1. Lu2Bi2Hf3S12 (space group C2/m, No. 12): HSE06 computed direct band gap 2.02 eV
2. Li4SiO4 (lithium orthosilicate) (space group Cmcm, No. 63): PBE net magnetic moment μ 0.0 μB/atom
3. YZr2CuGa2 (space group Cmcm, No. 63), no spin: r2SCAN incompressibility 96 GPa
4. Ti2GaN MAX phase: PBE enthalpy of formation -1.2 eV atom⁻¹
5. Na4HgAs2 (space group R-3m, No. 166): r2SCAN cell volume per atom 28 Å^3/atom
6. NaNiRuO4 (space group P-1, No. 2): r2SCAN+U ferromagnetic stabilization energy relative to the lowest competing magnetic order -96 meV per magnetic atom
7. BaTaO2(OH)3 (space group P1, No. 1): r2SCAN+rVV10 cell volume per atom 11 Å^3/atom
8. KTaF6 (potassium hexafluorotantalate) (space group Fm-3m, No. 225): PBE cell volume per atom 25 Å^3/atom
9. Sr(OH)2·H2O (space group Pc, No. 7): HSE06 computed band gap E_g 6.6 eV
10. LiAg2SbS3 (space group Cc, No. 9): HSE06 computed direct band gap 2.62 eV
11. S2O7I3Cl3 (space group P1, No. 1): r2SCAN+D4 density 3.11 g/cm3, decomposition energy (negative if stable) 21 meV atom⁻¹
12. HoTeF (space group R-3m, No. 166): r2SCAN+rVV10 (remark: 4f moments left out) net magnetic moment μ 0.0 μB/atom
13. SrCrO3 (strontium chromite) (space group P3121, No. 152): r2SCAN+U density 5.58 g/cm3
14. SrMg2Pd (space group Cmcm, No. 63): r2SCAN cell volume per atom 25 Å^3/atom
15. BaSe2 (barium diselenide) (space group I4/mcm, No. 140): HSE06 computed band gap E_g 1.7 eV
16. TlSiTe2 (space group I-42m, No. 121): r2SCAN enthalpy of formation -0.2 eV atom⁻¹
17. Cs3YF6 (space group R-3, No. 148): r2SCAN enthalpy of formation -3.5 eV atom⁻¹
18. KMg2Fe3S7 (space group R3m, No. 160): r2SCAN net magnetic moment μ 0.0 μB/atom
19. Lu3Ni2 (space group R-3, No. 148): r2SCAN density 10.42 g/cm3, decomposition energy (negative if stable) 14 meV atom⁻¹, cohesion energy 4.82 eV atom⁻¹, D(E_F) 0.95 per eV per atom
20. Ba4Mg3(CO3)6(C2O4) (space group P-1, No. 2): the Bethe-Salpeter equation (on r2SCAN's bands) E_b^BSE (lowest singlet exciton) 2.739 eV, offset above S_1 of the lowest singlet exciton that is not optically dark 2266 meV, ΔE_ST 481.0 meV
21. HfTa3Ge (space group P4/nmm, No. 129): PBE density 14.15 g/cm3, decomposition energy (negative if stable) 60 meV atom⁻¹, cohesion energy 7.18 eV atom⁻¹, D(E_F) 0.96 per eV per atom
22. Li2ZnO2 (space group I41/acd, No. 142): r2SCAN enthalpy of formation -1.5 eV atom⁻¹
23. MnZnGa (space group I4mm): r2SCAN density 7.23 g/cm3, decomposition energy (negative if stable) 90 meV atom⁻¹, cohesion energy 2.59 eV atom⁻¹, D(E_F) 0.35 per eV per atom
24. CsAgCl2 (space group Cmcm): r2SCAN enthalpy of formation -1.5 eV atom⁻¹